Computed values

| Formula | Case | Method | Remark | Lowest zone-center optical phonon (40-atom cell, no LO-TO splitting) [cm-1] | Highest zone-center optical phonon (40-atom cell, no LO-TO splitting) [cm-1] |
|---|---|---|---|---|---|
| (La, Al) co-substituted perovskite CaTiO3 (2 La on Ca sites and 2 Al on Ti sites per 8 formula units) | single SQS, zero stress, space group P1 | DFT-PBEsol | not checked against measurements | 68 | 800 |